DFT results

compound, case, functional, remark, activation energy for the domain wall to step through the defect (easier direction) [eV], "domain-wall step barrier through the defect, harder direction [eV]", highest overall energy barrier for domain-wall motion past the defect in the easier direction [eV], "ΔE_barrier for the DW to pass the defect, overall, harder direction [eV]"
Sc substituting for Al paired with O substituting for N at the 180° domain wall on (21-30) in wurtzite AlN, "an IDB* with a kink every 2½ cells, whose step moves those kinks, charge +1, defect at (0.333, 0.667, 0) and (0.333, 0.667, 0.5) of the non-polar parent's cell, one defect per 82 Å² of wall", r2SCAN+rVV10, "not checked against measurements; uncorrected for its images' field, which can attract the wall", 0.610, 0.759, 1.233, 1.548